DFT (r2SCAN) predicts that tetragonal CaMnSn (space group P4/nmm) has a 1D u_rms(Ca) at 0 K of 0.054 Å, a 1D u_rms(Mn) at 0 K of 0.048 Å and a 1D u_rms(Sn) at 0 K of 0.039 Å.